{"compound": "AgCu₅P", "space_group": "P4/mmm", "method": "DFT-PBEsol", "mean density of states in a window of roughly ±0.2 eV centred on EF [states/eV per atom]": 0.328}
{"compound": "BaAu3Cu2", "space_group": "P6/mmm", "method": "HSEsol", "remark": "doubtful: it relaxed to a cell whose proportions differ from the given one's by over 8%", "mean density of states in a window of roughly ±0.2 eV centred on EF [states/eV per atom]": 0.348, "Voigt–Reuss–Hill shear modulus [GPa]": 26.85, "Young's modulus E in the Hill approximation [GPa]": 73.78, "C11 [GPa]": 125.9, "C12 [GPa]": 84.14, "C13 [GPa]": 78.12}
{"compound": "MoW₆", "space_group": "C2/m", "system": "under 6 GPa", "method": "DFT (r2SCAN)", "mean density of states in a window of roughly ±0.2 eV centred on EF [states/eV per atom]": 0.418}
{"compound": "Al₃Co₃NbTa", "space_group": "P4mm", "system": "biaxially strained by -1% in the (001) plane", "method": "hybrid DFT (HSE06)", "mean density of states in a window of roughly ±0.2 eV centred on EF [states/eV per atom]": 0.455}
{"compound": "C₅Mo₂Ta₂Zr", "space_group": "C2/m", "system": "biaxially strained by +3% in the (100) plane", "method": "WC", "mean density of states in a window of roughly ±0.2 eV centred on EF [states/eV per atom]": 0.239}
{"compound": "BiLa₃Se₂", "space_group": "P3̄m1", "method": "vdW-DF2", "mean density of states in a window of roughly ±0.2 eV centred on EF [states/eV per atom]": 0.679}
{"compound": "indium monoantimonide", "space_group": "R3m", "system": "in the BiSb lattice", "method": "BEEF-vdW", "mean density of states in a window of roughly ±0.2 eV centred on EF [states/eV per atom]": 0.822, "average band velocity magnitude at EF [10⁵ m/s]": 7.778}
{"compound": "CaGaPbPt₂", "space_group": "P4/nmm", "system": "biaxially strained by -2.4% in the (001) plane", "method": "LAK", "mean density of states in a window of roughly ±0.2 eV centred on EF [states/eV per atom]": 0.437}